{"compound": "a-InGaZnO4 (cooling rate 270 K/ps)", "system": "O atom (neighbours Zn at 1.93 Å (which has 4 O), Zn at 2.02 Å (4 O), Zn at 2.02 Å (4 O), Zn at 2.18 Å (5 O); 2.42 Å from the defect) with the most spin in its sphere at interstitial H (charge 0; as H on metal; nearest metals Zn at 1.7 Å, Zn at 1.7 Å, Zn at 2.6 Å, Zn at 2.7 Å and Zn at 3.0 Å)", "method": "r²SCAN", "remark": "a learned potential made the glass; this form is never the stable one in HSE06", "net s spin on the atom (in its PAW sphere) [electrons]": 0.008, "net p spin on the atom (in its PAW sphere) [electrons]": 0.211}